First-principles data

Crystal; System; Functional; Length of the shortest oxygen–hafnium bond [angstrom]; d_max(O–Hf) [angstrom]; O–B bond length to the adsorbate [angstrom]
clean m-HfO₂(-111); "surface O atom (bonded to 2 Hf, and to B of the adsorbate; level with the adsorbate-free surface's top heavy atom) beside intact adsorbed BCl3, adsorbed at an areal density of 0.76/nm²"; r²SCAN+rVV10; 2.10; 2.19; 1.37